Al<sub>2</sub>TeS<sub>4</sub> (space group C2/m) | r²SCAN+D3(BJ) | hole effective mass (harmonic mean over directions) 0.923 mₑ | modulus of rigidity (Hill average) 16.02 GPa | VRH Young's modulus 38.68 GPa | Hill-averaged Poisson ratio 0.207
InSeCl (space group P3m1) | HSE06+D3 (remark: doubtful) | hole effective mass (harmonic mean over directions) 0.464 mₑ